[r2SCAN+rVV10//rev-vdW-DF2] C6H6 adsorbed on Ir(111) (remark: the same calculation in rev-vdW-DF2 missed its lab check): adsorption energy (negative if bound) = -2.73 eV, formation energy (against CH4(g) and H2(g)) = 4.54 eV
[r2SCAN] nitrogen incorporated in place of oxygen in the amorphous InGaZnO₄ network, charge +1, as N bonded to an O, with O bonded to Zn at 1.93 Å, Zn at 2.14 Å, In at 2.53 Å, and N bonded to Ga at 1.89 Å, In at 2.11 Å, Zn at 2.19 Å (remark: a learned potential made the glass): O-N bond length = 1.527 Å, highest harmonic wavenumber of the defect's atoms, with the host held = 778 cm-1, Bader charge of that O = -0.87 e, Bader charge of that N = -0.89 e
[scalar-relativistic r2SCAN] isolated neutral K–Ti diatomic system, CM-frame energies, classical scattering off the repulsive wall of the lowest electronic state found (remark: not checked against measurements): momentum-transfer cross section (at 100 eV) = 3.45 Å², momentum-transfer cross section (at 300 eV) = 1.95 Å², momentum-transfer cross section (at 1000 eV) = 0.956 Å², momentum-transfer cross section (at 3000 eV) = 0.433 Å²
[B3LYP-D4/C-PCM with no outer waters] C₃H₆NO₂S monoanion in an aqueous medium, singlet, protonated at thiol S; ligand, in any protonation state: L-cysteinate: N-H bond length of the most positive H = 1.022 Å, zero-point energy = 247.7 kJ/mol
[HSE06 on r2SCAN+rVV10 geometries] Gd-doped polar orthorhombic Hf₀.₅Zr₀.₅O₂ (Pca2₁) with Gd on 6.25% of cation sites and charge-compensating vacancies on 1.56% of O sites, zero stress, single Hf₁₅Zr₁₅Gd₂O₆₃ SQS, lowest-energy unconstrained switching path found, 32 f.u. reversed (remark: 4f levels left out): calculated band gap (at the transition state) = 5.27 eV
[LDA on r2SCAN geometries] hexagonal AlN (P6₃mc), IDB* configuration of the (101̄0) inversion domain boundary, n = 10×10²⁰ cm⁻³ (remark: not checked against measurements): fault energy = 262 mJ/m²
[harmonic transition-state theory on rev-vdW-DF2] reaction W((CH3)3CN)(N(CH3)2)2* → W((CH3)3CN)(N(CH3)2)* + N(CH3)2* on W(110) (remark: this method missed its lab check on barriers): log10 of the forward rate constant in s⁻¹ (200 °C) = 2.7, log10 of the forward rate constant in s⁻¹ (300 °C) = 4.6, log10 of the forward rate constant in s⁻¹ (400 °C) = 6.0, log10 of the backward rate constant in s⁻¹ (300 °C, per site at unit coverages) = -0.4
[r2SCAN+rVV10] clean (0001) facet of Ru, reaction [C4H9S]* + AlCl3 → Cl* + [C4H9S]AlCl2* at a full inhibitor layer of butanethiol (bound by BuSH → C4H9S* + ½ H2; 5.7 per nm²), less one molecule per cell,, in-plane cell area 1.57 nm² (remark: not checked against measurements): reaction energy (from the separated reactants to the adsorbed products) = -1.50 eV
[r2SCAN with HSE06 band edges] fluorite CaF₂, Sn_Ca (remark: such peaks were too low in GaN): emission peak if radiative (electron capture at charge +2) = 2.77 eV
[ωB97M-V//ωB97X-D3(BJ)] gas-phase dissociation SnMeEt → SnEt + CH3 (remark: not checked against measurements): bond dissociation energy at 0 K = 2.38 eV
[r2SCAN-D4//ωB97X-D3(BJ)] gas-phase dissociation ScCl2(NEtMe) → ScCl(NEtMe) + Cl (remark: not checked against measurements): bond dissociation energy at 0 K = 5.32 eV
[r2SCAN] an O vacancy with added NH near the interface of amorphous Al2O3 on amorphous InGaZnO4, 0.2 Å into the amorphous InGaZnO4 from interface 1 (remark: one site in one model; a metastable level in HSE06; the glass itself may hold the carrier; the passivant doesn't stay bonded at the defect; includes a wider rearrangement of the stack; an unsure charge correction; the same calculation in HSE06 missed its lab check): transition level above valence band of amorphous InGaZnO4 (+3/+2) = 1.07 eV
[PBE0-D3(BJ)//ωB97X-D3(BJ)] gas-phase ion-pair formation e⁻ + Ti(OMe)4(OH2) → Ti(OMe)3(OH2)⁺ + OCH3⁻ + e⁻ (remark: not checked against measurements): thermochemical threshold energy at 0 K = 7.64 eV
[CCSD(T)//ωB97X-D3(BJ)] gaseous YH, name: yttrium monohydride (remark: not checked against measurements): vertical ionization energy = 6.41 eV, adiabatic ionization energy = 6.41 eV, adiabatic electron affinity = 0.29 eV, anion vertical detachment energy = 0.31 eV
[r2SCAN+rVV10] α-cristobalite SiO₂(101) with single silanols (one OH per surface Si) at 4.9 per nm², reaction O-SiH2(NEt2)* + N2O → O-SiH(NEt2)(OH)* + N2 (oxidant's insertion; following O-H* + SiH2(NEt2)2 → O-SiH2(NEt2)* + HNEt2; the grafted Si is bonded to one O of the surface), in-plane supercell area 1.63 nm²: Si-O distance at the transition state (a bond that the reaction forms) = 1.90 Å, H-O distance at the transition state (a bond that the reaction forms) = 1.71 Å, Si-H distance at the transition state (a bond that the reaction breaks) = 1.55 Å, O-N distance at the transition state (a bond that the reaction breaks) = 1.48 Å, lower bound on the transition state's imaginary frequency = 891 cm-1
[optB88-vdW//rev-vdW-DF2] NH₂* on Si-terminated TaSi₂(101̄2) (remark: the same calculation in rev-vdW-DF2 missed its lab check): formation energy (against NH3(g) and H2(g)) = -1.24 eV
[transition-state theory on rev-vdW-DF2//r2SCAN+rVV10] hydroxylated bixbyite In2O3(111), with 3.4 bridging OH per nm², reaction O-GaMe2* + H2O → O-GaMe(OH)* + CH4 (co-reactant's ligand exchange; following O-H* + GaMe3 → O-GaMe2* + CH4; the grafted Ga is bonded to one O and one OH of the surface), 1.78 nm² cell (remark: r2SCAN+rVV10 missed its lab check on barriers; the barrier may be largely the molecule's release from another site): log10 of the rate constant of crossing the barrier in s⁻¹ (from the adsorbed state, 400 °C) = 4.8
[rev-vdW-DF2] free-standing monolayer 2H-MoS₂ with N replacing S next to a vacancy of S in the opposite S plane: most stable charge with Fermi level in mid gap = 0.00 e
[RPBE ΔSCF on r2SCAN+rVV10 geometries] uncovered (0001) face of cobalt, Mo atom (bonded to 5 Cl, and to 4 Co of the surface) of intact adsorbed MoCl5, coverage 1.19 × 10¹⁴ cm⁻² (remark: not checked against measurements; at best metastable, as a reacted form is lower; about the mean of a spin-split line; may include a change of magnetic state; less sure for a transition metal in a compound): core-level Mo 3d5/2 binding-energy shift (relative to Mo bonded to 6 C in gaseous hexacarbonylmolybdenum, after adding the adsorbate-free surface's work function) = -1.61 eV
[RPBE//r2SCAN+rVV10] InF₃(011̄2) facet, ligand transfer F* + GeCl4 → Cl* + GeFCl3, which hands Cl to a top In atom (originally bonded to 6 F), 1.17 nm² slab cell (remark: r2SCAN+rVV10 missed its lab check on barriers; this method's largest rise lies between other states): activation barrier (from the adsorbed state) = -0.18 eV, transition-state energy (relative to the separated reactants) = 0.68 eV, reverse barrier (from the adsorbed products) = 0.27 eV, overall barrier (largest rise from any state to a later one, desorption included) = 0.87 eV
[HSE06 ΔSCF on r2SCAN+rVV10 geometries] clean GaAs(110) surface, O atom (bonded to H and C, and to Ga of the surface) of intact adsorbed MeOH, coverage 0.74 × 10¹⁴ cm⁻² (remark: its lab check passed, but had no case like this): core-level O 1s binding energy (from the vacuum level of the adsorbate-free surface, calibrated to one measured line) = 538.56 eV
[HSE06] 4H-SiC (P6₃mc), Vac_C–Vac_C complex, 4H polytype, charge -1, spin 1/2, on the quasi-cubic site of C and the quasi-cubic site of C, about C1 symmetry, nucleus: C with 4 Si at 1.87 to 1.89 Å, 4.83 Å from the atom with the most spin: isotropic ¹³C hyperfine coupling a = 25.5 MHz, axial ¹³C hyperfine coupling b (A∥ = a + 2b) = 3.69 MHz, net spin on the atom (in its Voronoi cell) = 0.042 electrons, net s spin on the atom (in its PAW sphere) = 0.004 electrons, net p spin on the atom (in its PAW sphere) = 0.019 electrons
[transition-state theory on r2SCAN+rVV10] clean (111) facet of Cu, reaction Ta(NMe2)5 → C10H29N5Ta* + H* (by C-H scission; Ta(NMe2)5 = pentakis(dimethylamido)tantalum) at a full inhibitor layer of acetic acid (bound by AcOH → C2H3O2* + ½ H2; 6.7 per nm²), 1.48 nm² periodic slab, gas held at 10 Pa (remark: not checked against measurements; a higher saddle may lie on the way; a product has no bond to the surface, and might desorb; the inhibitors move aside, over an unknown barrier; with estimated vibrations): log10 of the reverse rate constant in s⁻¹ (250 °C) = 4.0
[HSE06 on r2SCAN geometries] amorphous Ga2O3, Ga atom (bonded to 4 O; 3.50 Å from the defect) at interstitial H (charge +1; as a hydroxyl; nearest metals Ga at 2.4 Å, Ga at 2.4 Å, Ga at 2.7 Å, Ga at 2.7 Å and Ga at 2.7 Å) (remark: such values missed their lab check; a learned potential made the glass): quadrupole coupling C_Q of ⁷¹Ga = -20.8 MHz
[r2SCAN] Ag (Fm-3m), free-standing 1.32 nm diameter [110] nanowire, 23 atoms per repeat, 300 K, current along the wire, by projection on atomic spheres: share of the ballistic conductance (on the undercoordinated atoms) = 62.0 %
[ωB97M-V//ωB97X-D3(BJ)] gaseous GaBr3(C2H4), name: tribromo(ethylene)gallium: change in the cation's energy on relaxing from the neutral's geometry = -0.84 eV
[ωB97M-V//ωB97X-D3(BJ)] dissociative electron attachment to gas-phase CH₂FCF₃ producing CF₃⁻ and CH₂F, parent molecule: 1,1,1,2-tetrafluoroethane (remark: not checked against measurements): thermochemical threshold energy at 0 K = 2.36 eV
[r2SCAN+rVV10] Hf₀.₇₅Zr₀.₂₅O₂ in the tetragonal P42/nmc structure with Sc replacing 6.25% of the cations, charge-balanced by vacancies on 1.56% of the O sites, fully relaxed Hf₂₃Zr₇Sc₂O₆₃ supercell, one special quasi-random structure: effective coordination number of O = 3.4, mean bond length of O = 2.145 Å
[transition-state theory on rev-vdW-DF2//r2SCAN+rVV10] amorphous HfO₂ surface with an OH density of 6.7 nm⁻², reaction C6H5S* + H* → PhSH at a full inhibitor layer of benzenethiol (bound by PhSH + OH* → C6H5S* + H2O; 4.2 per nm²), in-plane cell area 1.19 nm² (remark: r2SCAN+rVV10 missed its lab check on layers' densities and losses; one patch of a glass that a learned potential made): Arrhenius activation energy of the forward reaction (250 °C) = 0.33 eV, log10 of the rate constant of the forward reaction in s⁻¹ (250 °C) = 9.8, log10 of the reverse rate constant in s⁻¹ (250 °C) = 10.4, Arrhenius activation energy of desorption of the gaseous product (250 °C) = 0.98 eV, log10 of the rate constant of desorption of the gaseous product in s⁻¹ (250 °C) = 8.6
[ωB97M-V//ωB97X-D3(BJ)] gas-phase dissociative ionization e⁻ + Zn(OH)(iPr-amd) → Zn(iPr-amd) + OH⁺ + 2 e⁻, iPr-amd: N,N'-diisopropylacetamidinato (remark: not checked against measurements): thermochemical threshold energy at 0 K = 17.26 eV
[r2SCAN+rVV10] Si(110) surface covered with adsorbed hydrogen, reaction Ge2H6(g) + H* → GeH3* + GeH4(g) (exchange with a surface group; the molecule's Ge atom gives one of its own H atoms to the leaving group, and takes the surface's) at a surface Si atom, in-plane supercell area 1.25 nm² (remark: not checked against measurements): adsorption energy before reaction (negative if bound) = -0.23 eV, reaction energy (from the separated reactants to the separated products) = -0.06 eV, reaction energy (from the separated reactants to the adsorbed products, before desorption) = -0.22 eV, desorption energy of the gaseous product = 0.16 eV
[r2SCAN + harmonic transition-state theory] SiO2 on Si(001) (model 2), Si dangling bond (backed by three Si, a model of the Pb1 centre) near the interface, 1.1 Å into the Si from interface 2, total charge -1, reaction: Si-H + H in a bond of the channel → bare Si + H2 (remark: one path at one site in one model; the bonds that change differ from those named; only H's modes are counted; no tunnelling; the same calculation in HSE06 missed its lab check): kinetic isotope effect on the forward rate, hydrogen over deuterium (at 125 °C) = 3.0, kinetic isotope effect on the forward rate, hydrogen over deuterium (at 400 °C) = 2.0, kinetic isotope effect on the reverse rate, hydrogen over deuterium (at 125 °C) = 3.9, kinetic isotope effect on the reverse rate, hydrogen over deuterium (at 400 °C) = 2.7